Simulation summary

When the Mg_Si defect 4.4 Å beneath the Co/Si-terminated (100) surface of CoSi is calculated with RPBE on rescaled rev-vdW-DF2 geometries (remark: the same calculation in rev-vdW-DF2 missed its lab check on pure metals; the clean slab may be magnetic), the substitution energy E_sub (Mg on the Si site, elemental solid reference states) is 1.39 eV.